Zn2SnSiN4 in I-4, +2% (001) biaxial strain | DFT (r2SCAN) | elastic strain energy 6.202 meV per atom | mean in-plane stress (negative in compression) 4.128 GPa
BaV2PdO8 in P-3, +2% (11-20) biaxial strain | vdW-DF2 | elastic strain energy 2.805 meV per atom | mean in-plane stress (negative in compression) 1.649 GPa
AgInSn2 in P4/mmm, +6.75% shear deformation between [100] and [001] | AM05 (remark: doubtful) | elastic strain energy 2.603 meV per atom
HgZnSSe in P3m1, +3% biaxial strain in (0001), no Poisson relaxation | optPBE-vdW | elastic strain energy 13.45 meV per atom | mean in-plane stress (negative in compression) 2.742 GPa
LiMgH3 in R3c, +2.25% shear deformation between [11-20] and [1-100] | DFT (PBEsol) | elastic strain energy 0.472 meV per atom | shearing stress 0.728 GPa
BeZn3Te4 in I-42m, +2% (001) biaxial strain | DFT (r2SCAN) | elastic strain energy 4.973 meV per atom | mean in-plane stress (negative in compression) 1.440 GPa
Mg2Hg4Se5S in Cm, +1.5% biaxial strain in (100), no Poisson relaxation | DFT (PBEsol) | elastic strain energy 4.159 meV per atom | mean in-plane stress (negative in compression) 1.582 GPa
magnesium telluride (MgTe) in F-43m, uniaxially strained by -2.4% along [001] | PET-OMat-S+D3(BJ) (machine-learned potential) | elastic strain energy 0.579 meV per atom | uniaxial stress (tension positive) -0.281 GPa
Cu2AlBS4 in I-4, -0.8% (001) biaxial strain | DFT (PBEsol) | elastic strain energy 0.856 meV per atom | mean in-plane stress (negative in compression) -1.093 GPa
bismuthinite (Bi2S3) in Pnma, +1.5% biaxial strain in the (100) plane | rVV10 | elastic strain energy 2.767 meV per atom | mean in-plane stress (negative in compression) 1.108 GPa
body-centered cubic sodium, -1.5% (111) biaxial strain | r2SCAN+D3(BJ)-ATM (remark: doubtful: the k-mesh, or the interpolation on it, may be too coarse) | elastic strain energy 0.717 meV per atom
L12 Ni3Fe in Pm-3m, -2% uniaxial strain along [110] | SevenNet-0 (machine-learned potential) | elastic strain energy 2.134 meV per atom | uniaxial stress (tension positive) -3.301 GPa